Computed values

Crystal; System; Functional; Remark; Result
amorphous SiO2 with 4.1 OH/nm²; "band of the bend of OH bonded to Si (the highest in wavenumber of 3 such; one mode per cell) at the reacting site after the step O-H* + SiMe3Cl → O-SiMe3* + HCl, 1.5 nm² cell"; rev-vdW-DF2; "not checked against measurements; one small patch, and a learned potential made the glass; the product may have lower forms"; infrared intensity (per cell, field normal to the surface) 31 km/mol
Si(001)-2×1 with all other surface sites capped by H; band of the symmetric Si-H stretch of SiH3 bonded to Si (one mode per cell) at the reacting site after the step Si2H6(g) → SiH3* + SiH3* (at neighbouring atoms of two dimers in one row (bare Si and bare Ge)), 2.4 nm² cell; PBEsol; "not checked against measurements; the product may have lower forms; rough, from few k-points"; infrared intensity (per cell, summed over both in-plane directions) 45 km/mol
β-Si3N4(0001) with 6.0 NH2 and 6.0 NH per nm²; "band of the rock of NH2 bonded to Si (mixed with the bend of NH bonded to two Si; 7 modes per cell) at the reacting site before the step N-MoF5* + N2H4 → N-MoF4(NHNH2)* + HF (earlier: MoF6 binds at N-H and loses F as HF; one surface proton had also moved), 1.5 nm² cell"; PBEsol; "not checked against measurements; less sure, as it couples to atoms that were held"; infrared intensity (per cell, field normal to the surface) 6.3 km/mol